{"formula": "ordered inverse spinel dizinc stannate", "sg": "P4_122", "case": "substitutional Ni on the Zn site, 4a site, CN = 6 (O), d_avg = 2.13 Å", "xc": "r2SCAN", "shortest Ni–O separation, defect charge +2 [Å]": 1.91, "Δr(Ni) from the lattice site, q = +2 [Å]": 0.13, "shortest Ni–O separation, defect charge +1 [Å]": 1.93, "Δr(Ni) from the lattice site, q = +1 [Å]": 0.13, "shortest Ni–O separation, defect charge 0 [Å]": 2.06, "Δr(Ni) from the lattice site, q = 0 [Å]": 0.09}